First-principles data

formula & space group & functional & frequency of the highest polar LO mode [cm⁻¹] \\
\hline
T2-MgAl2C2 & P-3m1 & DFT (r2SCAN) & 839 \\